Computed values

| Compound | Symmetry | Method | Result |
|---|---|---|---|
| Li2V2O5F2 | Cc | DFT-HSE06 | calculated E_gap 3.53 eV |
| C15H14Cl2N2O2 | P-1 | r2SCAN+rVV10 | hole mass 7° off [11−1] 4.8 m_0; hole mass 24° off the bc-plane normal 8.6 m_0 |
| TlBiCuCl6 | C2 | r2SCAN+rVV10 | total magnetic moment per atom 0.00 μB per atom |
| CuNi₃ScB | P6/mmm | DFT-r2SCAN | CIE L* 81; color coordinate a* 3; b* coordinate in CIELAB colour space 8; C* value in CIELAB color space 9 |
| Sc₆PS₅ | C2/m | DFT-r2SCAN | mean Bader basin volume V_Bader of Sc 10.7 Å^3; mean Bader basin volume V_Bader of P 26.2 Å^3; mean Bader basin volume V_Bader of S 24.9 Å^3 |
| Ba₃Li₄Sb₄ | Immm | r2SCAN+rVV10 | C11 74.0 GPa; C12 25.4 GPa; C13 19.3 GPa; C22 58.4 GPa; C23 9.2 GPa; C33 77.5 GPa |
| C₃₀H₂₀Cl₂ | P-1 | DFT-HSE06 | calculated E_gap 2.21 eV |
| Ga₂InAu₈ | C2/m | DFT-r2SCAN | intraband plasma frequency 6.25 eV; RMS Fermi velocity 10.7 ×10⁵ m/s; electrical resistivity times electron MFP 14.0 ×10⁻¹⁶ Ω m²; minimum unscreened plasma frequency 5.81 eV; plasma frequency along the direction where it is highest 6.56 eV; electrical resistivity times electron mean free path (ρ·λ) for transport along the best axis 12.8 ×10⁻¹⁶ Ω m² |